Crystal	Symmetry	System	Theory	Remark	Result
NbWMo	Fmm2	(100) surface, 6.3 Å film	PBE	-	density of states within about 0.2 eV of the Fermi level 1.370 states/eV per atom
TiNi2Al	Fm-3m	-	PBEsol	-	density of states within about 0.2 eV of the Fermi level 0.873 states/eV per atom; mean Fermi velocity 3.047 10⁵ m/s
(110)-oriented Ni<sub>2</sub>Au<sub>3</sub>Al<sub>3</sub> surface	P4mm	9.2 Å film	PBEsol	doubtful	density of states within about 0.2 eV of the Fermi level 0.440 states/eV per atom
(110)-oriented WGeSi surface	I4mm	18.4 Å film	PBEsol	-	density of states within about 0.2 eV of the Fermi level 0.481 states/eV per atom